Q: What does PBEsol on HSE06 geometries give for Ga on Hf's site next to Ti on Hf's site in HfZrO4 (Pc) (polar orthorhombic phase, Hf and Zr in alternate (001) planes, charge 0, spin 1/2, about C1 symmetry, nucleus: Zr with 7 O at 2.03 to 2.29 Å, 3.53 Å from the atom with the most spin) (remark: hardly checked against measurements for such a metal; a lower, rearranged state exists; the isotropic part lacks core polarization)?
A: The ⁹¹Zr dipolar hyperfine term T (A∥ = a_iso + 2T) is -0.52 MHz.

Q: What does r2SCAN on HSE06 geometries give for Sr_Zr–V_O in baddeleyite (ZrO2) (charge -1, spin 1/2, on the O site with 3 Zr at a mean 2.09 Å, about C1 symmetry, nucleus: Zr with 7 O at 2.04 to 2.29 Å, 3.53 Å from the atom with the most spin) (remark: hardly checked against measurements for such a metal; the orbital term is left out, and may be large; the isotropic part lacks core polarization; in a test radical the isotropic part was over 25% off the all-electron value)?
A: The ⁹¹Zr dipolar hyperfine term T (A∥ = a_iso + 2T) is -0.70 MHz.

Q: What does DFT-HSE06 give for F on O's site next to a vacancy of Si in ZrSiO4 (I41/amd) (charge 0, spin 1/2, about Cs symmetry, nucleus: Zr with 8 O at 2.14 to 2.20 Å, 2.16 Å from the atom with the most spin) (remark: the isotropic part lacks core polarization)?
A: The ⁹¹Zr dipolar hyperfine term T (A∥ = a_iso + 2T) is -0.42 MHz.

Task: estimate the DFT-HSE06 result for Ca_Al–Zr_Al in wurtzite AlN (charge +1, spin 1/2, about C1 symmetry, nucleus: Zr with 4 N at 1.99 to 2.07 Å, part of the defect, 4.73 Å from the atom with the most spin) (remark: the isotropic part lacks core polarization).
Answer: ⁹¹Zr dipolar hyperfine term T (A∥ = a_iso + 2T) -0.06 MHz